DFT results

Q: What does r²SCAN+U give for Rb₂Ni₂Cr₃O₁₂ (P2₁3)?
A: The calculated bandgap energy is 2.8 eV.

Q: What does r²SCAN+rVV10 give for Sn₄S₅ (I4/m)?
A: The calculated bandgap energy is 0.0 eV.

Task: estimate the DFT-HSE06 result for InGaAsP (R3m).
Answer: calculated bandgap energy 0.7 eV

Q: What does DFT-HSE06 give for LaY(BO₃)₂ (Pmn2₁)?
A: The calculated bandgap energy is 6.5 eV.